Calculated properties

r2SCAN+rVV10//rev-vdW-DF2 predicts that the Al(C<sub>2</sub>H<sub>5</sub>)<sub>3</sub>Cl* fragmentation step giving Al(C<sub>2</sub>H<sub>5</sub>)<sub>2</sub>Cl* + C<sub>2</sub>H<sub>5</sub>* on an IrAl(110) slab with an Al/Ir mixed termination (remark: this method puts whole depositions too far uphill; a bond is so stretched that an adsorbate may be little more than its pieces) has a reaction energy (each species adsorbed separately) of -0.82 eV.

HSE06 predicts that LaRu<sub>2</sub>Si<sub>2</sub> in I4/mmm, No. 139 (r2SCAN structure) has a mean Fermi velocity of 7.13 ×10⁵ m/s.

HSE06 gives a Mg dopant on a Cd site (MgCd) in cubic cadmium sulfide in F-43m, No. 216 an only stable charge of 0.00 e.

r2SCAN on HSE06 geometries gives the Li interstitial (Li<sub>i</sub>) in quartz (silica) in P3<sub>2</sub>21, No. 154 (charge 0, spin 1/2, about C1 symmetry, nucleus: O with 2 Si at 1.60 to 1.65 Å, 1.65 Å from the atom with the most spin) (remark: this charge is never the stable one; its structure isn't quite that of the measured centre; in a test radical the isotropic part was over 25% off the all-electron value) an isotropic ¹⁷O hyperfine coupling a of -73.3 MHz and an axial ¹⁷O hyperfine coupling b (A∥ = a + 2b) of -3.31 MHz.

PBE0-D3(BJ)//ωB97X-D3(BJ) predicts that the gas-phase ion-pair formation e⁻ + AuMe(CO) → Au(CO)⁺ + CH3⁻ + e⁻ (remark: not checked against measurements) has a thermochemical threshold energy at 0 K of 11.10 eV.

r2SCAN ΔSCF on r2SCAN+rVV10 geometries predicts that an N atom (in C4H12N2Ti; bonded to 2 C and Ti) of the adsorbed product of the step Ti(NMe2)3* → Ti(NMe2)2* + NMe2* (earlier: Ti(NMe2)4 dissociates at its bond to NMe2) on clean Ru(0001) (coverage 0.99 per nm²) (remark: its lab check passed, but had no case like this; the product may have lower forms; the hole is probably overscreened in this small cell) has a core-level N 1s binding energy (from the Fermi level, calibrated to one measured line) of 397.73 eV.

PBE0-D3(BJ)//ωB97X-D3(BJ) gives the gas-phase dissociation 4-MeOC6H4NH2 → C7H8NO (SMILES COc1ccc([NH])cc1) + H (parent molecule: 4-methoxyaniline) (remark: not checked against measurements) a bond dissociation energy at 0 K of 3.61 eV.

HSE06 gives interstitial O in α-Al2O3 in R-3c (charge -1, spin 1/2, about C2 symmetry) (remark: this charge is never the stable one) a net spin on all the Al atoms of -0.02 electrons and a net spin on all the O atoms of 1.02 electrons.

ωB97M-V/SMD//B3LYP-D4 gives the aqueous cleavage of the Ga-As bond of Ga(OH)2(H2O)-AsH2 (a cluster model of GaAs) by acid hydrolysis with H3O⁺ (1 further explicit water, etchant at 1 mol/L, hydrolysis) (remark: this method missed its lab check; includes the metal's uptake of water; the metal may hold too few waters; with so few waters the separated reactants lie too high, so the etchant seems too reactive) a Gibbs energy of the reactant complex relative to the separated reactants (25 °C) of -24.7 kJ/mol, a Gibbs energy of the first transition state relative to the separated reactants (H transfer, 25 °C) of 48.4 kJ/mol, a Gibbs energy of the intermediate relative to the separated reactants (with the bond whole and no new group other than water on the metal, 25 °C) of 0.2 kJ/mol and a Gibbs energy of the product complex relative to the separated reactants (25 °C) of 0.8 kJ/mol.

r2SCAN-D4//ωB97X-D3(BJ) predicts that the gas-phase silylation Mo(CH2CHCH2)Cp(CO)2 + SiH4 → Mo(SiH3)Cp(CO)2 + CH3CHCH2 (remark: not checked against measurements; part of the path wasn't followed, so the barrier may be higher) has an activation enthalpy at 298 K (from separated reactants, singlet path) of 106.7 kJ/mol.

r2SCAN predicts that wurtzite Al<sub>0.75</sub>Sc<sub>0.25</sub>N containing 8.33 at.% yttrium relative to total cations (stress-free, one quasi-random Al32Sc12Y4N48 cell) (remark: the same calculation in r2SCAN+rVV10 missed its lab check) has an optical permittivity perpendicular to c of 5.02 and an optical permittivity along c of 5.20.

r2SCAN+rVV10//rev-vdW-DF2 predicts that SiH3Br adsorbed on Si-terminated Mo5Si3(110) (remark: the same calculation in rev-vdW-DF2 missed its lab check) has an adsorption energy (negative if bound) of -1.48 eV and a formation energy (against SiH4(g), HBr(g) and H2(g)) of -2.25 eV.

ωB97X-D3(BJ) gives gaseous SiClI2 (name: chlorodiiodosilyl radical) a Hirshfeld charge on the Si atom of 0.19 e, a Hirshfeld charge on the Cl atom of -0.10 e, a Hirshfeld charge on each I atom of -0.04 e, a Hirshfeld spin population on the Si atom of 0.59, a Hirshfeld spin population on the Cl atom of 0.10 and a Hirshfeld spin population on each I atom of 0.16.

harmonic transition-state theory on RPBE//rev-vdW-DF2 gives the surface reaction C<sub>2</sub>H<sub>5</sub>_ads → CH<sub>3</sub>CH_ads + H_ads on CoAl(110), Al/Co termination a log10 of the forward rate constant in s⁻¹ (200 °C) of 10.7, a log10 of the forward rate constant in s⁻¹ (300 °C) of 11.1, a log10 of the forward rate constant in s⁻¹ (400 °C) of 11.4 and a log10 of the backward rate constant in s⁻¹ (300 °C, per site at unit coverages) of 5.9.

B3LYP-D4/C-PCM with no outer waters gives Cu(C<sub>2</sub>H<sub>3</sub>N<sub>3</sub>)(H<sub>2</sub>O)<sub>5</sub>²⁺ (aq) (octahedral, doublet, ligand bound by 1 ring N, protonated at ring N; ligand, in any protonation state: 1,2,3-triazole) a O-H bond length of the most positive H of 0.973 Å, a zero-point energy of 481.9 kJ/mol and a coordination number of Cu of 6.

a collision-limit estimate on PBE0-D3(BJ) with Lindemann falloff predicts that the gas-phase reaction Mo((CH3)3CN)2(N(CH3)2)2 → Mo((CH3)3CN)(N(CH3)2)2 + (CH3)3CN (remark: not checked against measurements; a ground state's spin is unsure; a species has a lower, rearranged form; the products need a change of spin) has a log10 of an upper bound on the rate constant in s⁻¹ (300 °C, in 100 Pa of N2) of -22.9.

r2SCAN-D4//ωB97X-D3(BJ) gives the precursor complex for gas-phase conversion of MoCl<sub>5</sub> and HOSiH<sub>2</sub>OSiH<sub>2</sub>OH into Mo(OSiH<sub>2</sub>OSiH<sub>2</sub>OH)Cl<sub>4</sub> and HCl (doublet; second reactant: a molecular model of a pair of neighbouring silanols; surface modeled: silica) (remark: not checked against measurements) an enthalpy at 298 K relative to the separated reactants of -66.5 kJ/mol.

PBE0-D3(BJ) predicts that gaseous Fe(CO)4(OH2) has a dipole moment of 4.31 D, a HOMO energy of -6.48 eV, a calculated HOMO-LUMO gap of 4.34 eV, a zero-point energy of 157.0 kJ/mol, a standard entropy at 298 K of 448 J/(mol K) and a harmonic wavenumber of the strongest infrared band of 2062 cm-1.

r2SCAN-D4//ωB97X-D3(BJ) gives the gas-phase dissociative ionization e⁻ + GeMe2Br → GeMe2 + Br⁺ + 2 e⁻ (remark: not checked against measurements; a structure keeps a stray imaginary mode) a thermochemical threshold energy at 0 K of 14.63 eV.

rev-vdW-DF2 gives PtF<sub>5</sub>_ads on platinum (111) (remark: this method missed its lab check) an adsorption energy (negative if bound) of -3.57 eV and a formation energy (against Pt(s), HF(g) and H2(g)) of 4.29 eV.

RPBE gives a single Co adatom on 1 ML pseudomorphic Nb/Mo(110) (remark: not checked against measurements; functionals disagree on its spin; the added element's arrangement is assumed) a hopping diffusion barrier in the easiest direction of 0.442 eV.

RPBE//rev-vdW-DF2 gives Br atom transfer from adsorbed Al(CH<sub>3</sub>)<sub>2</sub>Br to the Al-terminated Al<sub>3</sub>Ti(110) surface, leaving Al(CH<sub>3</sub>)<sub>2</sub>* (remark: this method puts whole depositions too far uphill; an adsorbate has partly split) a reaction energy (each species adsorbed separately) of -0.16 eV.

r2SCAN predicts that a Si dangling-bond defect with one Si-O and two Si-Si back bonds near the interface between the HfO<sub>2</sub>/SiO<sub>2</sub> gate dielectric and Si(001) (model 2) (0.5 Å into the Si from interface 1, the upper (001) face of Si against SiO2, total charge +1, reaction: Si-H + H in a bond of the channel → bare Si + H2) (remark: one path at one site in one model; the same calculation in HSE06 missed its lab check) has an energy of the initial state relative to the neutral dangling bond alone, H2 in the gas and a hole at the valence edge of Si of -0.46 eV, an energy of the transition state relative to the neutral dangling bond alone, H2 in the gas and a hole at the valence edge of Si of 0.69 eV and an energy of the final state relative to the neutral dangling bond alone, H2 in the gas and a hole at the valence edge of Si of -0.05 eV.

ωB97M-V without VV10//ωB97X-D3(BJ) predicts that gaseous PdO2 (name: palladium dioxide) (remark: not checked against measurements; a ground state's spin is unsure; spin-contaminated) has a mean static electronic polarizability of 6.46 Å³.